First-principles data

The etch step *Al + *OH + HCl(g) + H2O(g) → *Al-Cl + H2O(g) + H2O(g) (HCl turning OH into H2O, with H2O as the proton's relay) on hydroxylated α-Al2O3(0001), with 5.1 terminal OH and 5.1 bridging OH per nm² (1.37 nm² cell) was studied in rev-vdW-DF2//r2SCAN+rVV10 (remark: not checked against measurements; a higher saddle may lie on the way; the saddle covers only a later part of the step; the saddle covers only part of the step), where its energy barrier for the back reaction from the adsorbed product complex equals 0.23 eV.

Within BEEF-vdW on rev-vdW-DF2 geometries, an ordered monolayer of the alkyne C20H38 (R-C≡CH → RCC* + ½ H2, R = octadecyl) on pristine Ni(111) (1-molecule cell, 4.81 molecules/nm²) (remark: not checked against measurements; uncertain by about 0.2 μB) is found to have a spin moment of the ferromagnetic slab after coating minus that before of -1.2 μB per molecule.

Within r2SCAN+rVV10, the reaction H2O → OH* + H* (dissociative adsorption) on bare Cu(111) surface (lateral cell area of 0.88 nm²) (remark: this method missed its lab check on barriers) is found to have a forward reaction barrier from the adsorbed state of 1.19 eV, a ΔE‡ measured from the infinitely separated reactants of 0.76 eV, a backward reaction barrier of 1.33 eV and an overall kinetic barrier (largest cumulative energy climb between any state and a later one) of 1.19 eV.

Within DFT-r2SCAN, Ga substituting for Si paired with B substituting for Si in 4H-SiC (4H polytype, charge 0, on the Si site with 4 C at 1.89 to 1.90 Å, atom: Ga with 4 C at 1.97 to 2.15 Å, part of the defect) is found to have a QTAIM atomic charge of Ga in the ground state of 1.22 e.

the reaction CHCO* → CH* + CO* on Ir(100) was studied in optB88-vdW//rev-vdW-DF2 (remark: not checked against measurements), where its reaction energy with each species adsorbed separately equals -1.27 eV.

An ordered monolayer of the thiol C6HF5S (R-SH → RS* + ½ H2, R = pentafluorophenyl) on pristine W(110) (1-molecule cell, 2.83 molecules/nm²) was studied in rev-vdW-DF2 (remark: this kind of calculation missed its lab check; a packing with broken molecules is lower, so the layer may not last), where its film thickness from the topmost atom of the uncoated substrate to the topmost atom of the monolayer, ignoring hydrogen equals 6.1 Å.

Within PBEsol on HSE06 geometries, Mg substituting for Ga paired with Mg substituting for Ga in beta-Ga2O3 (charge +1, spin 3/2, on the Ga site with 6 O at a mean 2.00 Å and the Ga site with 6 O at a mean 2.00 Å, about C1 symmetry, nucleus: Mg with 6 O at 2.01 to 2.15 Å, part of the defect, 3.58 Å from the atom with the most spin) (remark: the isotropic part lacks core polarization) is found to have an isotropic HFCC of magnesium-25 of 0.63 MHz and a ²⁵Mg axial hyperfine parameter b (A∥ = a + 2b) of -0.04 MHz.

Within r2SCAN+rVV10//rev-vdW-DF2, the ring-opening step cyclo[C(C)CHCHCHCH]* -> CHCHCHCHCC* on the Rh(100) surface (remark: the same calculation in rev-vdW-DF2 missed its lab check) is found to have an activation barrier relative to the adsorbed reactant of 0.80 eV.

Within HISS, In-on-Al substitutional defect near the amorphous Al2O3/amorphous InGaZn4O7 heterointerface (1.7 Å into the amorphous Al2O3 from interface 2, at a site bonded to 5 O, Fermi level at the VBM of amorphous InGaZn4O7, against tetragonal In and fcc Al) (remark: one site in one model; a hybrid's energy for a metal is a doubtful reference; not checked against measurements) is found to have an E^f (q = 0) of 4.40 eV.

Zr substituting for Hf paired with Lu substituting for Hf in monoclinic HfO2 (P2_1/c, no. 14) (charge 0, spin 1/2, about C1 symmetry, nucleus: Hf with 7 O at 2.04 to 2.20 Å, 2.11 Å from the atom with the most spin) was studied in DFT-HSE06 (remark: the isotropic part lacks core polarization), where its ¹⁷⁷Hf A-tensor eigenvalue of smallest magnitude equals -18.5 MHz, its ¹⁷⁷Hf A-tensor eigenvalue of intermediate magnitude equals -19.8 MHz and its ¹⁷⁷Hf A-tensor eigenvalue of largest magnitude equals -21.5 MHz.

Within HISS, interstitial H in Cu2O (Pn-3m) (net spin 0 μB at charge +1 and 1 μB at charge 0, in a metastable form at charge 0) (remark: one vibration describes it poorly; such values missed their lab check) is found to have a Huang-Rhys parameter for charge state +1, from the relaxed geometry of charge state 0 of 44, an effective harmonic phonon energy of the q = +1 potential energy curve in the +1/0 configuration coordinate diagram of 16 meV, an effective harmonic phonon energy of the q = 0 potential energy curve in the +1/0 configuration coordinate diagram of 12 meV and a photoluminescence linewidth at 0 K for recombination of a valence-band hole with the defect in charge state 0 of 0.15 eV.

chlorine incorporated in place of oxygen in an amorphous oxide of In, Ga and Zn in the atomic ratio 1:3:2 (original O-site coordination: 1 Ga + 3 Zn at 1.82, 1.99, 2.00 and 2.02 Å, respectively) was studied in DFT-r2SCAN (remark: a learned potential made the glass; not checked against measurements; one site in one model), where its Fermi level, counted upwards from the conduction band minimum, at which the ion takes two electrons and parts into a neutral O vacancy and a distant ion (charge +1) equals 0.18 eV.